Simulation summary

Ca<sub>2</sub>BiSbO<sub>6</sub> (C2/m, monoclinic); DFT-PBEsol; mean distance between the calcium site and the 12 closest atoms: 2.926 angstrom
BaCaTi<sub>2</sub>O<sub>6</sub> (Cm, monoclinic); DFT-r2SCAN; mean distance between the calcium site and the 12 closest atoms: 2.751 angstrom